Calculated properties

| Compound | Symmetry | Functional | Result | experimental value |
|---|---|---|---|---|
| Th-Ir-In compound Th3IrIn5 | P-62m, #189 | r²SCAN | ρ_calc 10.52 g cm⁻³; energy above the lowest-energy combination of other phases 36 meV/atom; E_coh per atom 4.68 eV/atom; N(EF) 0.43 per eV per atom | - |
| Ba4GeO3 | Cmcm | r²SCAN | ρ_calc 5.79 g cm⁻³; energy above the lowest-energy combination of other phases 50 meV/atom; E_coh per atom 4.77 eV/atom; N(EF) 0.16 per eV per atom | - |
| Sc2AsS | P63/mmc, #194 | GGA-PBEsol | ρ_calc 4.37 g cm⁻³; energy above the lowest-energy combination of other phases 40 meV/atom; N(EF) 0.45 per eV per atom | - |
| half-Heusler IrTaGe | - | r²SCAN | ρ_calc 13.82 g cm⁻³; E_coh per atom 7.02 eV/atom | - |
| iron boride (FeB3) | P21/m, #11 | r²SCAN | ρ_calc 5.05 g cm⁻³; energy above the lowest-energy combination of other phases 54 meV/atom; E_coh per atom 5.89 eV/atom; N(EF) 0.03 per eV per atom | - |
| Ho-Ir-Sn compound HoIrSn | P-62m, #189 | r²SCAN | ρ_calc 12.70 g cm⁻³; energy above the lowest-energy combination of other phases -79 meV/atom; N(EF) 0.62 per eV per atom | - |
| strontium cobalt molybdenum oxide (Sr12CoMo11O48) | C2, #5 | r²SCAN+U | ρ_calc 4.65 g cm⁻³ | - |
| Na2Pb2TeSe2 | R-3m | r²SCAN+rVV10 | ρ_calc 6.10 g cm⁻³; energy above the lowest-energy combination of other phases 25 meV/atom; E_coh per atom 3.18 eV/atom | - |
| ZnB2O4 | Pc | r²SCAN+rVV10 | ρ_calc 4.31 g cm⁻³; energy above the lowest-energy combination of other phases 41 meV/atom; E_coh per atom 6.02 eV/atom | ZnB2O4 (phase not stated): density 4.2 g/cm³ (single crystal) |
| Al2ScBO6 | Pnma, #62 | r²SCAN | ρ_calc 3.76 g cm⁻³; energy above the lowest-energy combination of other phases 33 meV/atom; E_coh per atom 6.70 eV/atom | - |
| CaPbAlTaO6 | R3 | r²SCAN | ρ_calc 7.86 g cm⁻³; energy above the lowest-energy combination of other phases 46 meV/atom; E_coh per atom 6.22 eV/atom | - |
| Zr2Cd3 | R-3m | GGA-PBEsol | ρ_calc 8.28 g cm⁻³; energy above the lowest-energy combination of other phases 109 meV/atom; N(EF) 0.56 per eV per atom | - |
| Ba-Ce-Pd compound BaCePd2 | Pmmn, #59 | r²SCAN | ρ_calc 7.28 g cm⁻³; energy above the lowest-energy combination of other phases 15 meV/atom; E_coh per atom 4.21 eV/atom; N(EF) 0.78 per eV per atom | - |
| La3SbN2 | Cmcm, #63 | r²SCAN | ρ_calc 6.16 g cm⁻³; energy above the lowest-energy combination of other phases 62 meV/atom; E_coh per atom 5.49 eV/atom; N(EF) 0.01 per eV per atom | - |
| potassium nickel oxide (K2Ni3O7) | P-1, #2 | GGA-PBEsol | ρ_calc 4.10 g cm⁻³; energy above the lowest-energy combination of other phases 31 meV/atom | - |
| Pd16BBi7 | P1, #1 | r²SCAN | ρ_calc 11.98 g cm⁻³; energy above the lowest-energy combination of other phases 62 meV/atom; E_coh per atom 3.86 eV/atom; N(EF) 0.37 per eV per atom | - |
| ZrAuZn | P63/mmc | r²SCAN | ρ_calc 11.17 g cm⁻³; energy above the lowest-energy combination of other phases -11 meV/atom; E_coh per atom 4.04 eV/atom; N(EF) 0.46 per eV per atom | - |
| mercury scandium hafnium sulfide (HgSc2HfS6) | Imma, #74 | r²SCAN | ρ_calc 4.78 g cm⁻³; energy above the lowest-energy combination of other phases 16 meV/atom; E_coh per atom 4.94 eV/atom | - |
| Pd3Te2 | P21/m | r²SCAN | ρ_calc 8.88 g cm⁻³; energy above the lowest-energy combination of other phases 85 meV/atom; E_coh per atom 3.68 eV/atom; N(EF) 0.51 per eV per atom | Pd3Te2 (Rh3Te2 type, Cmcm): density 9.87 g/cm³ (X-ray density, X-ray diffraction) |
| calcio-olivine (Ca2SiO4) | - | r²SCAN | ρ_calc 2.98 g cm⁻³; energy above the lowest-energy combination of other phases -24 meV/atom; E_coh per atom 6.20 eV/atom | density 2.97 g/cm³ (γ, 298 K) |
| yttrium niobium oxide (Y3NbO7) | I213, #199 | r²SCAN | ρ_calc 5.37 g cm⁻³; energy above the lowest-energy combination of other phases 109 meV/atom; E_coh per atom 7.06 eV/atom | - |
| yttrium molybdenum thallium boride (YMoTlB3) | P-3m1, #164 | r²SCAN | ρ_calc 8.63 g cm⁻³; energy above the lowest-energy combination of other phases 266 meV/atom; E_coh per atom 5.38 eV/atom; N(EF) 0.50 per eV per atom | - |
| protactinium uranium tantalum carbide (Pa2UTa3C6) | P63/mcm, #193 | r²SCAN | ρ_calc 13.74 g cm⁻³; energy above the lowest-energy combination of other phases 48 meV/atom; E_coh per atom 7.95 eV/atom; N(EF) 0.17 per eV per atom | - |
| cesium magnesium mercury sulfide (Cs2MgHg2S4) | Ibam, #72 | r²SCAN+rVV10 | ρ_calc 5.32 g cm⁻³; energy above the lowest-energy combination of other phases -10 meV/atom; E_coh per atom 2.96 eV/atom | - |
| AlPt8Ge6As | Pm, #6 | OFR2 | ρ_calc 13.43 g cm⁻³; N(EF) 0.23 per eV per atom | - |
| Ca2CuAlAs2Se | P2/m | r²SCAN | ρ_calc 4.36 g cm⁻³; energy above the lowest-energy combination of other phases 26 meV/atom; E_coh per atom 4.07 eV/atom | - |
| bixbyite In2O3 | Ia-3 | r²SCAN | ρ_calc 7.04 g cm⁻³; energy above the lowest-energy combination of other phases -519 meV/atom; E_coh per atom 4.51 eV/atom | density 7.08 g/cm³ (298 K), cohesive energy 4.46 eV per atom (heats of formation) |
| Nb-Ir compound Nb3Ir5 | I4/mmm, #139 | r²SCAN | ρ_calc 16.83 g cm⁻³; energy above the lowest-energy combination of other phases 24 meV/atom; E_coh per atom 7.48 eV/atom; N(EF) 0.44 per eV per atom | - |
| calcium lead copper oxide (Ca7PbCu8O16) | P4/mmm, #123 | HSE | ρ_calc 5.40 g cm⁻³; energy above the lowest-energy combination of other phases 46 meV/atom | - |
| Sr23O26 | Pmmm, #47 | r²SCAN | ρ_calc 4.73 g cm⁻³; energy above the lowest-energy combination of other phases 52 meV/atom; E_coh per atom 5.11 eV/atom; N(EF) 0.23 per eV per atom | - |
| V-Pb-Bi compound V46PbBi | P4/mmm, #123 | GGA-PBEsol | ρ_calc 7.14 g cm⁻³; energy above the lowest-energy combination of other phases 35 meV/atom; N(EF) 1.45 per eV per atom | - |
| BaZrOs3PtAl3 | Pmmn | r²SCAN | ρ_calc 10.50 g cm⁻³; energy above the lowest-energy combination of other phases 73 meV/atom; E_coh per atom 5.98 eV/atom; N(EF) 0.60 per eV per atom | - |